Computed values

TASK gives an oxygen vacancy near the a-Al2O3/β-Ga2O3(-201) interface (β-Ga2O3 side of interface 1, 6.0 Å deep, site bound to 4 Ga atoms) (remark: one site in one model; the same calculation in HSE06 missed its lab check) an E(+2/0) − EV(β-Ga2O3) of 2.47 eV. TASK gives an O vacancy with 2 N in place of 2 O beside it near the interface of amorphous SiO2 on β-Ga2O3(-201) (1.0 Å into the β-Ga2O3 from interface 1) (remark: one site in one model; a metastable level in HSE06; the same calculation in HSE06 missed its lab check) an E(-1/-2) − EV(β-Ga2O3) of 3.23 eV.